Calculated properties

Q: What does r²SCAN give for the (100) surface of TiNi2Al5 in I4/mmm (9.8 Å film)?
A: The E_surf is 1.91 J m-2.

Q: What does r²SCAN give for a (0 1 0)-oriented surface of CaHOAt in C2/m (d_slab = 6.2 Å)?
A: The E_surf is 0.37 J m-2.

Q: What does PET-OMat-S (machine-learned potential) give for a (0 0 1)-oriented surface of ScZr2Bi in Cmcm (d_slab = 8.5 Å)?
A: The E_surf is 1.23 J m-2.

Task: estimate the WC result for the (100) surface of PbO2 in Pnma (16.3 Å film).
Answer: E_surf 0.60 J m-2

Q: What does HSE12s give for a (1 0 0)-oriented surface of MnAuZn2 in I-4m2 (d_slab = 4.0 Å) (remark: doubtful: it includes the strain energy of another functional's geometry)?
A: The E_surf is 0.95 J m-2.

Task: estimate the r²SCAN result for a (11-20)-oriented surface of La2LuScO6 in P3m1 (d_slab = 5.6 Å).
Answer: E_surf 1.17 J m-2

Q: What does DFT-LDA give for a (0 1 0)-oriented surface of AgBi2S3Cl in P2_1/m (d_slab = 6.0 Å) (remark: doubtful: it includes the strain energy of another functional's geometry)?
A: The E_surf is 0.82 J m-2.

Task: estimate the vdW-DF-C09 result for a (1 0 0)-oriented surface of TiCoNiZn in I-4m2 (d_slab = 5.8 Å) (remark: doubtful: it includes the strain energy of another functional's geometry).
Answer: E_surf 2.88 J m-2